r2SCAN run on manganese gallium boride Mn2GaB2 in Cmmm (remark: metallic, and in good metals electrons carry most of the heat) finished: B/G = 1.29, longitudinal sound velocity = 6.43 km/s, sound velocity v_T (shear mode) = 3.97 km/s, Debye velocity = 4.38 km/s, Debye characteristic temperature = 606 K, lower limit of lattice thermal conductivity = 1.7 W/m·K
r2SCAN run on FeRhPt6 in P4/mmm (remark: metallic, and in good metals electrons carry most of the heat) finished: B/G = 2.75, longitudinal sound velocity = 4.50 km/s, sound velocity v_T (shear mode) = 2.23 km/s, Debye velocity = 2.50 km/s, Debye characteristic temperature = 303 K, lower limit of lattice thermal conductivity = 0.82 W/m·K
r2SCAN run on scrutinyite (PbO2) finished: B/G = 2.73, longitudinal sound velocity = 4.39 km/s, sound velocity v_T (shear mode) = 2.18 km/s, Debye velocity = 2.44 km/s, Debye characteristic temperature = 304 K, lower limit of lattice thermal conductivity = 0.85 W/m·K
r2SCAN run on Cu2HgSiSe4 in I-42m finished: B/G = 2.59, longitudinal sound velocity = 4.04 km/s, sound velocity v_T (shear mode) = 2.04 km/s, Debye velocity = 2.28 km/s, Debye characteristic temperature = 241 K, lower limit of lattice thermal conductivity = 0.57 W/m·K